First-principles data

Within r2SCAN meta-GGA, a vacancy of O next to interstitial H in alpha-quartz SiO2 [P3221] (charge -1, C1 symmetry, local vibrational mode: the highest of 2, mainly a stretch of Si-H) (remark: the neighbours' giving way would lower it by roughly 1%) is found to have an anharmonic fundamental wavenumber without mode coupling of 1929 1/cm, a ν$_{anh}$(0→2) of 3812 1/cm, an anharmonic fundamental frequency with H replaced by D of 1395 1/cm, a frequency ratio r = ω_H/ω$_D$ including anharmonicity of 1.382 and an anharmonic frequency shift relative to the harmonic value of -2.6 %.
P incorporated on the O sublattice (P$_\text{O}$) in Ga1 In1 O4 Zn1 [R3m, rhombohedral] (RTA at 300 K, ordered model, O site with 3 Ga and 1 Zn neighbors, q = -1, defect density 1e20 cm⁻³, without phonon-carrier scattering) was studied in HSE06 (partly with r2SCAN force constants) + T-matrix and Boltzmann transport (remark: the same calculation in r2SCAN missed its lab check on dopants that give free carriers; the defect's scattering is probably a little low; the real, disordered material conducts heat much less well), where its ν at 50% cumulative κ$_L$ equals 1.3 THz and its phonon mean free path (MFP) at which cumulative κ reaches 50% of the total equals 240 nm.